ferberite (FeWO4) (space group P2/c), +1.6% uniaxial strain along [001] by PBE -> first-shell O bond distance (max.) 2.131 angstrom, mean ε$_{trans}$ -0.477 %
GeSb (space group Fm$\bar{3}$m, No. 225), +1% isotropic strain within the (001) plane by PET-OMAD-S (machine-learned potential) -> strain energy per atom 2.431 meV atom⁻¹, mean in-plane normal stress in the tension-positive convention 1.641 GPa
SiSn (space group P6$_{3}$/mmc, No. 194) by PET-MAD-S 1.6 (machine-learned potential) -> ΔE (vs. P$\bar{3}$m1 phase) 288.8 meV atom⁻¹
TiNb$_{2}$CN$_{2}$ (space group Imm2, No. 44), under uniaxial strain of +2.25% in the [001] direction, other dimensions fixed by PBEsol -> nearest-neighbor distance averaged over all atoms 2.151 angstrom, shortest center-to-vertex distance in the Nb coordination polyhedron 2.170 angstrom, first-shell Nb bond distance (max.) 2.250 angstrom
Au$_{2}$ZnO$_{4}$ (space group I4$_{1}$/amd, No. 141) by HSE06 -> theoretical E$_{g}$ (direct) 3.194 eV
Re$_{2}$S$_{3}$Se (space group P3m1, No. 156), pressure: 1.5 GPa by r2SCAN+D3(BJ) -> V/N 18 Å3/atom
Rb$_{2}$Mn$_{2}$CoO$_{4}$ (space group C2/c, No. 15) by r²SCAN -> largest local spin magnetic moment μ$_{spin}$ 4.360 μB
MgCr4O7 (space group C2/c) by r²SCAN -> net magnetization 1.0 μ_B/atom